| compound | symmetry | case | lab value | method | result |
|---|---|---|---|---|---|
| orthorhombic metaboric acid | No. 33 | - | HBO2 (I, cubic, P-43n): density 2.486 g/cm³ | r²SCAN+rVV10 | ρ 2.70 g/cm^3; cohesive energy (E$_{coh}$) 5.58 eV per atom |
| cubic double perovskite Sr$_{2}$AlSbO$_{6}$ | - | - | - | a calculation of effective masses (r²SCAN on HSE06's structure, without spin-orbit coupling) | smallest principal effective mass of holes 1.71 mₑ; m$_{h}$* along the heaviest direction 1.71 mₑ; splitting between the top two valence bands at the VBM 0.00 eV; smallest vertical gap to the next band up among states near the conduction band edge 2.79 eV; minimum energy spacing between the highest and second-highest valence bands near the band edge 0.00 eV |
| rhombohedral CsGeAs$_{3}$O$_{6}$ | No. 146 | - | - | r²SCAN | electron effective mass 1.80 mₑ |
| monoclinic CsScSn$_{2}$O$_{6}$ | No. 10 | - | - | r²SCAN+rVV10 | volume per atom 16.7 Å³/atom |
| monoclinic Li$_{2}$BAsO$_{4}$ | No. 9 | gap: HSE06, wavelength: 589, thickness: 500 | - | r²SCAN with independent particles and HSE06's gap, at long wavelengths | long-wavelength refractive index (IPA) 1.61; long-wavelength birefringence in the independent-particle approximation 0.100 |
| tetragonal NaAu$_{4}$Cd$_{2}$ | No. 139 | - | - | r²SCAN | net spin moment 0.00 μB/atom |
| orthorhombic LaInSb$_{2}$ | No. 63 | - | - | r²SCAN | r2SCAN square-wire resistivity ρ (w = 8 nm, T = 300 K) 24.4 micro-ohm cm |
| cubic LaAu$_{5}$ | No. 216 | - | - | r²SCAN+rVV10 | formation energy from the elements -0.52 eV per atom |
| tetragonal CsIF | No. 139 | - | - | r²SCAN | ε$_{∞}$ (r2SCAN) 2.98 |
| orthorhombic RbCu$_{3}$Br$_{4}$ | No. 23 | - | - | r²SCAN+rVV10 | static dielectric constant 7.9 |
| hexagonal ZrCuSn | No. 186 | - | - | r²SCAN | ρ 8.06 g/cm^3; signed distance to the hull of all other phases (positive above) 9 meV atom⁻¹; cohesive energy (E$_{coh}$) 4.71 eV per atom; total DOS at the Fermi energy 0.39 per eV per atom |
| AlB2-type magnesium diboride | No. 191 | - | resistivity 8 μΩ cm (AlB2 type, 273 K) | PBEsol | bulk resistivity at room temperature 5.8 micro-ohm cm |